First-principles data

Calculations on Al2B3P4Sb (No. 160) with LDA yield a computed min. direct gap of 1.166 eV.

Calculations on Al2Li (No. 225) with HSE06 yield a formation energy per atom of 0.2 eV atom⁻¹.

Calculations on Al2HfTiZn4 (No. 187) with r2SCAN yield a DOS within ~0.2 eV of EF of 0.631 states/eV per atom.

With r2SCAN, we obtain for VNbC2 (P-6m2) (on the lattice of TaNbC2) a nearest-neighbor distance averaged over all atoms of 2.136 angstrom and an average of the 5 shortest interatomic distances from the V site of 2.166 angstrom.